Computed values

amorphous InGaZnO4, Ga atom (bonded to 5 O; 3.33 Å from the defect) at an O vacancy holding two H (charge +2; as one H on metal and a hydroxyl; the missing O was bonded to 1 In, 1 Ga and 1 Zn; nearest metals Zn at 1.9 Å, Ga at 2.0 Å, In at 2.5 Å, Ga at 2.7 Å and Ga at 3.1 Å) | HSE06 on r2SCAN geometries (remark: such values missed their lab check; a learned potential made the glass) | nuclear quadrupole coupling constant C_Q of ⁷¹Ga -12.2 MHz